Computed values

Formula  Space group  System  Functional  Remark  Number of unpaired electrons per defect of charge +2  Number of unpaired electrons per defect of charge +1
alpha-strontium metasilicate  #15  Sr self-interstitial  r2SCAN with HSE06 band edges  further charges may be stable  0.00  1